Formula	Symmetry	Theory	Calculated E_g (direct) [eV]
iridium silver sulfide IrAgS₄	P2/m, monoclinic	PBE0	1.695